Computed values

bare Si(100), with buckled dimers (p(2×2)), surface Si atom (bonded to 3 Si, and to Cl of the adsorbate; 0.4 Å below the adsorbate-free surface's top heavy atom; one of 4 alike) beside reacted GeCl4 (split into Cl2Ge (on Si) and 2 × Cl (on Si)), coverage 0.85 per nm²
functional: r2SCAN on r2SCAN+rVV10 geometries
remark: other products may be lower
ground-state partial charge on Si from Bader analysis: 0.24 e
Bader charge on core-ionised Si, counting the hole's positive charge: -0.70 e
spread of initial-state Si 2p3/2 binding-energy shifts over like sites (maximum minus minimum): 0.16 eV

(101) face of alpha-cristobalite (SiO2) bearing 4.9 silicon-bonded CH3 groups per square nanometer, surface Si atom (bonded to 3 O, and to F of the adsorbate; 2.3 Å below the adsorbate-free surface's top heavy atom) beside reacted ClF3 (split into ClF (with no bond to the surface), CH3F (with CH3 from the slab, with no bond to the surface) and F (on Si)), θ = 0.61 nm⁻²
functional: r2SCAN on r2SCAN+rVV10 geometries
remark: other products may be lower
ground-state partial charge on Si from Bader analysis: 3.24 e
Bader charge on core-ionised Si, counting the hole's positive charge: 3.54 e

4H-SiC, nearest-neighbor V_C–P_Si pair, 4H polytype, charge +1, on the C site with 4 Si at 1.88 to 1.90 Å and the Si site with 4 C at 1.89 to 1.90 Å, atom: Si with 3 C at 1.86 to 1.88 Å, 1.9 Å from the defect
functional: r²SCAN
remark: the vacancy's electrons may be shared out unevenly
ground-state q_Bader(Si): 2.16 e
Si Bader charge variation ΔQ with respect to the perfect lattice: -0.58 e

β-Si3N4 (P63/m), nearest-neighbor H_i–V_N pair, -2 charge state, on the nitrogen site with 3 silicon neighbors between 1.73 and 1.74 Å
functional: r²SCAN
atoms-in-molecules (AIM) charge of one silicon atom 1.0 Å from the defect's center: 2.50 e
average net Bader charge of 2 silicon atoms at a distance of 2.0 Å from the defect centre: 1.81 e
average net Bader charge of 2 nitrogen atoms at a distance of 2.5 Å from the defect centre: -2.27 e
average net Bader charge of 2 nitrogen atoms at a distance of 2.6 Å from the defect centre: -2.30 e
atoms-in-molecules (AIM) charge of one silicon atom 2.9 Å from the defect's center: 3.07 e
atoms-in-molecules (AIM) charge of one nitrogen atom 3.0 Å from the defect's center: -2.24 e

bare NiSi (010) substrate (Pnma axes, b < a, c), surface Si atom (bonded to 4 Ni and Si, and to Si of the adsorbate; 0.2 Å above the adsorbate-free surface's top heavy atom; one of 2 alike) beside reacted SiCl2 (split into ClSi (on Ni and Si) and Cl (on Si)), θ = 0.89 nm⁻²
functional: r2SCAN on r2SCAN+rVV10 geometries
remark: the thin slab distorts; the surface is metastable, as it has a lower form; other products may be lower
ground-state partial charge on Si from Bader analysis: 0.21 e
Bader charge on core-ionised Si, counting the hole's positive charge: -0.65 e

pristine CoSi2(111) terminated by a complete Si–Co–Si triple layer, surface Si atom (bonded to 3 Co and Si, and to C of the adsorbate; level with the adsorbate-free surface's top heavy atom) beside intact adsorbed HCHO, θ = 0.91 nm⁻²
functional: r2SCAN on r2SCAN+rVV10 geometries
ground-state partial charge on Si from Bader analysis: 0.90 e
Bader charge on core-ionised Si, counting the hole's positive charge: -0.09 e